Q: What does HSE06+BSE give for rhombohedral MgBi$_{2}$HfO$_{6}$ (R3) (sheared by +1.5% between the [11-20] and [0001] axes)?
A: The refractive index at 589 nm including excitonic effects is 2.485.

Task: estimate the HSE06+BSE result for rhombohedral AlBN$_{2}$ (R3m) (under 1.5 GPa pressure).
Answer: refractive index at 589 nm including excitonic effects 2.233

Task: estimate the HSE06+BSE result for trigonal Ca$_{2}$CdI$_{6}$ (P-31m).
Answer: refractive index at 589 nm including excitonic effects 2.217

Q: What does HSE06+BSE give for orthorhombic Mg$_{3}$SrO$_{4}$ (Cmmm)?
A: The refractive index at 589 nm including excitonic effects is 1.949.